TM gives a neutral He interstitial in LiSrCuF6 (space group P312) (27-atom cell, from the pure elements) (remark: doubtful: it includes the strain energy of another functional's geometry) a formation energy E$_f$ of 0.25 eV. r²SCAN+D3(BJ) gives the (100) surface of Ba4Sr4Ca5 (space group I4/m) (22.2 Å film) (remark: doubtful: it includes the strain energy of another functional's geometry) an E$_{surf}$ of 0.42 J m-2. AM05 predicts that a neutral ruthenium self-interstitial in tetragonal La$_2$Ru$_2$GeSi (space group P4mm) (cell size N$_{atoms}$ = 24) has a mean density of states in a window of roughly ±0.4 eV centred on E$_F$ of 0.641 states/eV per atom. PET-OMat-S (machine-learned potential) gives RuNi4Si10 (space group R-3m) a bulk modulus B of 151 GPa. HISS+SOC predicts that monoclinic W$_2$Mo$_3$S$_6$Se$_4$ (space group Cm) (remark: doubtful) has a m$_e$* of 0.59 m0. AM05 predicts that a neutral Y vacancy in Mg8YZn4 (space group C2/m) (52-atom cell) has a mean density of states in a window of roughly ±0.4 eV centred on E$_F$ of 0.375 states/eV per atom. r²SCAN gives tantalum incorporated on the platinum sublattice in hexagonal Pt$_2$B (space group P6$_3$/mmc) (1 in every 16 substituted) a ΔE$_{sub}$ of -0.44 eV. r²SCAN predicts that a (100)-oriented orthorhombic Sc$_2$SbSe surface (space group Pnma) (16.9 Å slab) has an E$_{surf}$ of 1.23 J m-2.